First-principles data

At the r2SCAN on HSE06 geometries level, Co on Ga's site in InGaZnO4 in P2/m (Ga and Zn ordered in rows, charge +1, spin 3/2, about Cs symmetry, nucleus: Co with 5 O at 1.84 to 1.96 Å, part of the defect and with the most spin) (remark: transition-metal guests' couplings missed their lab check; the ground state is unsure; the orbital term is left out, and may be large; in a test radical the isotropic part was over 25% off the all-electron value) shows a ⁵⁹Co Fermi contact coupling constant of -118 MHz and an anisotropic ⁵⁹Co hyperfine parameter b (A∥ = a + 2b) of 68.9 MHz.
According to RPBE//rev-vdW-DF2, an adlayer of CN on Si/Ti-terminated Ti5Si3(0001) (1.44 nm² cell) (remark: not checked against measurements; the program warned about an electronic state) has a mean energy of formation per adspecies at a surface density of 0.7 nm⁻², relative to CH4(g), NH3(g) and H2(g) of 1.11 eV.
At the LAK on r2SCAN geometries level, an In atom (with a share of the trapped electrons; neighbours O at 2.20, 2.28, 2.29 and 2.31 Å; nearest metal Zn at 2.73 Å; 1.7 Å from the defect) at an O vacancy holding one H (charge -1; as H on metal; the missing O was bonded to 3 In and 1 Zn; nearest metals In at 1.7 Å, Zn at 2.0 Å, Zn at 2.2 Å, Zn at 2.7 Å and Zn at 3.0 Å) in amorphous In-Zn oxide (In:Zn = 1:3) (remark: such values missed their lab check, which had only other elements; a learned potential made the glass; it may ionize in a larger cell; metals trap two of the electrons, and in HSE06 such forms are almost never as stable as charge +1) shows a ¹¹⁵In NMR quadrupolar coupling parameter C_Q of -218 MHz and a η (EFG) of 0.47.
At the RPBE//r2SCAN+rVV10 level, the reaction OH* + aniline → NHPh* + H2O (surface group's replacement) on hydroxylated (111) surface of bixbyite-type In2O3, bearing 3.4 bridging OH groups per square nanometre (A = 1.78 nm² per surface cell) (remark: not checked against measurements) shows an adsorption energy before reaction (negative if bound) of 0.22 eV and an energy of the separated products relative to the separated reactants, at the best site found of 0.96 eV.
According to r2SCAN+rVV10, t-Hf0.5Zr0.5O2:Sr (P42/nmc) with 3.12% Sr on the cation sublattice and 1.56% charge-compensating V_O on the O sublattice (epitaxial constraint: polar phase (111), biaxial strain +1%, orientation of lowest energy for this phase, 1 SQS, Zr16Hf15SrO63) (remark: the tetragonal cell is distorted, and is tetragonal only on average) has an effective coordination number around O of 3.3 and a mean bond length at O sites of 2.146 Å.
According to HSE06, Mn_Sn in cassiterite (tin dioxide) (global-minimum configuration found for each charge state) (remark: not checked against measurements) has a trace of the relaxation volume tensor for q = +1, EF at the VBM of -7.4 Å3 and a relaxation volume at charge +1, Fermi level at the bottom of the conduction band of 1.4 Å3.
At the harmonic transition-state theory on optB88-vdW//rev-vdW-DF2 level, the reaction CoO* → Co* + O* on Co(0001) (remark: the same calculation in rev-vdW-DF2 missed its lab check on barriers; the saddle has no imaginary mode on a rigid slab) shows a log10 of the forward rate constant in s⁻¹ at 200 °C of 11.8, a log10 of the forward rate constant in s⁻¹ at 300 °C of 11.9, a log10 of the forward rate constant in s⁻¹ at 400 °C of 12.0 and a log10 kb (s⁻¹ per site, unit coverages) at 300 °C of 9.9.
According to r2SCAN, an extra Nb atom in amorphous Ru50Ta50 (relaxed from the largest voids, mean over sites) (remark: a learned potential made the glass) has a QTAIM charge of Nb at the saddle point of the hop with the smallest migration barrier of 0.79 e, a VB(Nb) at the TS of the lowest-Ea hop of 14.4 Å3, a Nb magnetic moment at the saddle point of the easiest hop of 0.0 Bohr magnetons and a dNN(Nb) at the saddle point of the lowest-barrier hop of 2.43 Å.
At the rev-vdW-DF2//r2SCAN+rVV10 level, the reaction [C4H9O3P]H* + Hf(MeCp)2Me(OMe) → [C4H9O3P]Hf(MeCp)2(OMe)* + CH4 (Hf(MeCp)2Me(OMe) = methoxo(methyl)bis(methylcyclopentadienyl)hafnium) at a full inhibitor layer of butylphosphonic acid (bound by BuPO3H2 + OH* → PC4H10O3* + H2O; 3.4 per nm²) on amorphous SiO2 with 4.1 OH per nm² (1.45 nm² cell) (remark: not checked against measurements; one patch of a glass that a learned potential made; the slab has a lower form; the top may be a constrained point on the way into the layer) shows an energy of the transition state with respect to the separated reactants of 0.66 eV.
At the HSE06 level, an adatom of S on free-standing monolayer h-BN (remark: such values missed their lab check) shows a donor level (+/0) above Ev of -0.19 eV, a position of the +1/0 defect transition level relative to E_vac of -6.76 eV, an acceptor level (0/-) above Ev of 3.67 eV and a position of the 0/-1 defect transition level relative to E_vac of -2.90 eV.
At the r2SCAN on r2SCAN+rVV10 geometries level, a C atom (in C5H9O2; bonded to 3 H and C; one of 3 alike) of reacted tBuCOOH (split into C5H9O2 (on Zr) and H (on O)) on hydroxylated m-ZrO2(-111) slab with 4.5 bridge-bonded OH per nm² of surface (coverage 0.75 × 10¹⁴ cm⁻²) (remark: other products may be lower) shows a C Bader charge (ground state) of -0.03 e, a final-state Bader charge of C, including the core-hole charge of -1.10 e, a number of electrons gained by the adsorbate on core-hole formation from Bader analysis, which overestimates the charge transfer of 0.09 and a difference between the highest and lowest initial-state C 1s shifts of like atoms of 0.17 eV.
At the optB88-vdW//rev-vdW-DF2 level, CH adsorbed on Pt(111) (in-plane cell area 1.29 nm²) (remark: lies above a mixture of thinner and denser layers in rev-vdW-DF2) shows a mean energy of formation per adsorbate from CH4(g) and H2(g) at 13.2 per nm² of 1.64 eV.
According to rev-vdW-DF2, the band of the Hf-Cl stretch of Cl bonded to Hf (mixed with the skeletal bend at Hf bonded to three Cl and three O; skeletal bend at Hf bonded to Cl and six O; one mode per cell) at the reacting site before the step O-H* + O-HfCl3* → (O)2HfCl2* + HCl (earlier: HfCl4 binds at O-H and loses Cl as HCl) on hydroxylated m-HfO2(-111) with 2.3 terminal and 2.3 bridging OH groups per nm² (in-plane cell area of 1.3 nm²) (remark: not checked against measurements; less sure, as it couples to atoms that were held) has an IR intensity per cell from the dynamic dipole normal to the surface of 15 km/mol.
According to PBEsol, the Σ13 [0001] symmetric tilt grain boundary with (31-40) boundary planes in TiB2 (AlB2 structure) (remark: not checked against measurements) has a work of separation (W_sep) of 6.30 J/m^2.
According to r2SCAN, nickel monoaluminide in Pm-3m (pure shear stress on the (110) plane in the [001] direction) has a small-strain shear modulus of 133 GPa.
According to PBEsol, the polar Pca2₁ phase of HfO2 with 6.25 cat.% Al and 6.25 cat.% Nb (fully relaxed, one Hf28Al2Nb2O64 SQS, uniform shift-across (SA) switching path through Pbcm, O passing through the cation planes) (remark: not checked against measurements) has a barrier height for polarization switching of 153.7 meV per formula unit, an energy difference between the reversed and initial states at fixed dopant positions of 3.3 meV per formula unit and a Ps along c (ΔP/2) of 73.5 μC cm⁻².
According to rev-vdW-DF2, an ordered monolayer of the phosphonic acid C18H39O3P (R-PO(OH)2 → RPO3H* + ½ H2, R = octadecyl) on pristine Cu(111) (1-molecule cell, 4.55 molecules/nm²) (remark: this kind of calculation missed its lab check) has a d_SAM (top uncoated-surface atom to top adsorbate atom, excl. H) of 20.9 Å.
According to r2SCAN, F on N's site next to interstitial H in wurtzite GaN in P63mc (charge +1, C1 symmetry) has a mean H–Ga distance over 2 neighbors of the defect H atom in a 72-site cell with one k-point of 1.668 Å, a mean F–Ga distance over 2 neighbors of the defect F atom in a 72-site cell with one k-point of 1.938 Å and a total spin magnetic moment of 0 Bohr magnetons.
According to r2SCAN, H-decorated O vacancy near the interface of amorphous HfO2 on amorphous In2O3 (d_int = 0.6 Å (in a-In2O3, from interface #1)) (remark: one site in one model; a lower structure may be missing; the passivant doesn't stay bonded at the defect; binding against interstitial H probably comes from the glass's unlike sites, not an attraction; includes a wider rearrangement of the stack; not checked against measurements) has a binding energy (positive if bound) relative to interstitial H 4.9 Å into the amorphous In2O3, Fermi level at mid-gap of amorphous In2O3 of -0.48 eV.
At the ωB97X-V level, the gas-phase oxidative addition Ru(cymene) + SiH4 → RuH(cymene)(SiH3) (cymene: p-cymene) shows a Hirshfeld charge q_Ru in reactant 1 of 0.19 e.
According to transition-state theory on r2SCAN+rVV10, the reaction H2 → H* + H* (on the surface's metal atoms) on clean TiN(100) (A = 1.16 nm², P = 10 Pa) (remark: this method missed its lab check on barriers) has an Ea(from adsorbed state, 250 °C) in the Arrhenius rate law of 1.06 eV, a log10 of the pre-exponential factor for the reaction from the adsorbed state in s⁻¹ at 250 °C of 12.2, a log10 of the surface reaction rate constant relative to the adsorbed state, k in s⁻¹, T = 250 °C of 2.0, a log10 of the backward rate constant (s⁻¹) at 250 °C of 7.2 and a lg of the reactive collision probability at the surface at 250 °C of -11.3.
At the rev-vdW-DF2 level, the reaction Ru(EtCp)2* → Ru(EtCp)* + (EtCp)* on Ru(0001) precovered with 7.5 NH per nm² (in-plane cell area 1.59 nm²) (remark: this method missed its lab check on clean surfaces' barriers; a lower path, on which other bonds change too, may exist; the path may rise further; only an estimate, as no saddle converged) shows an energy barrier for the surface reaction from the adsorbed initial state of 2.25 eV and an Ea,app (from the gas-phase reactant) of 1.17 eV.
At the ωB97M-V//ωB97X-D3(BJ) level, the gas-phase ion-pair formation e⁻ + InH(OiPr) → In(OiPr)⁺ + H⁻ + e⁻ (remark: not checked against measurements) shows a thermochemical threshold at 0 K of 8.33 eV.
At the PBE0-D3(BJ)//ωB97X-D3(BJ) level, the gas-phase ion-pair formation e⁻ + Sn(OMe)2 → Sn(OMe)⁺ + OCH3⁻ + e⁻ (remark: not checked against measurements) shows a thermochemical threshold at 0 K of 8.41 eV.
According to transition-state theory on HSE06-D3(BJ)//r2SCAN+rVV10 with a CCSD(T) cluster correction, the reaction GeH4(g) + Cl* → GeH3* + HCl(g) (exchange with a surface group; the two bonds swap partners) at a surface Si atom on (111)-oriented Si surface capped with Cl atoms (in-plane supercell area of 1.15 nm²) (remark: not checked against measurements) has a log10 of the gas-surface reaction rate per available site (s⁻¹) at a reactant partial pressure of 1 Torr and 400 °C of -21.9, a log10 of the gas-surface reaction rate per available site (s⁻¹) at a reactant partial pressure of 1 Torr and 600 °C of -16.1, a log10 of the gas-surface reaction rate per available site (s⁻¹) at a reactant partial pressure of 1 Torr and 800 °C of -12.4 and a log10 of the gas-surface reaction rate per available site (s⁻¹) at a reactant partial pressure of 1 Torr and 1000 °C of -9.9.
According to HSE06, ZrO2:Al,Ta (6.25 and 6.25 cat%, respectively) in the monoclinic P21/c phase (no applied stress, one SQS realization with cell contents Zr28Al2Ta2O64) has a mean static dielectric constant at fixed strain of 19.5, an ε_min^S (static, smallest principal value) of 16.5, an intermediate principal static κ at fixed strain of 20.2 and a largest principal static εr at constant strain of 21.9.
According to DD-RSH-CAM, Ru_Al in GaAl7N8 in Cm (ordered-alloy cell, site 4b, N coordination number 4, mean interatomic distance to these N atoms 1.89 Å) has a shortest Ru–N separation, defect charge +3 of 1.83 Å, a Ru dopant offset from the lattice site at q = +3 of 0.05 Å, a shortest Ru–N separation, defect charge +2 of 1.85 Å, a Ru dopant offset from the lattice site at q = +2 of 0.10 Å, a shortest Ru–N separation, defect charge +1 of 1.92 Å and a Ru dopant offset from the lattice site at q = +1 of 0.11 Å.
At the PBE0-D3(BJ) level, the gas-phase reaction Ir(allyl)(CO)3 → Ir(allyl)(CO)2 + CO (remark: not checked against measurements) shows a bond strength as the dissociation enthalpy at T = 298 K of 86.1 kJ mol⁻¹ and a ΔrS(298 K, 1 bar) of 152 J/(mol K).
At the HSE06+D3(BJ)//r2SCAN+rVV10 level, Ir6 cluster adsorbed on monolayer WS2 (prior to any reaction with the substrate) (remark: the same calculation in r2SCAN+rVV10 missed its lab check; the program warned about an electronic state) shows an energy of the heaped or upright form less the flat-lying form of -1.07 eV.
At the r2SCAN ΔSCF on r2SCAN+rVV10 geometries level, an O atom (in C2H3O2; bonded to C, and to Al of the surface; one of 2 alike) of reacted acetic acid (split into C2H3O2 (on Al) and H (on N)) on clean AlN(10-10) (coverage 1.08 × 10¹⁴ cm⁻²) (remark: its lab check passed, but had no case like this; other products may be lower) shows an O 1s binding energy (referenced to the vacuum level of the adsorbate-free surface, calibrated to one measured line) of 537.91 eV.
At the ωB97M-V/C-PCM//B3LYP-D4 level, the aqueous-phase reaction between H2O and Si(GeH3)(OSiH3)3 forming Si(OH)(OSiH3)3 and GeH4 (pure water as a continuum only, non-dissociated solutes at 1 mol/L) (remark: checked against only a few measurements) shows a G(products) − G(reactants) at 25 °C of -114.5 kJ mol⁻¹.
At the rev-vdW-DF2 on r2SCAN+rVV10 geometries level, the reaction Si-Si + HF → Si-F + H-Si of one molecule with one Si-Si bond in hydrogenated amorphous silicon, with 10% H (modelled as H12Si108) (at one 2.37 Å bond picked as typical, with the attacked Si bonded to 4 Si, and the leaving Si to 4 Si at angles of 90°, 96° and 116° to the bond) (remark: barely checked against measurements; a learned potential made the glass; probably about 0.2 eV too low, to judge by coupled cluster on molecules; the highest of 2 saddles) shows an activation energy relative to the molecule's lowest-energy state next to the bond of 0.23 eV.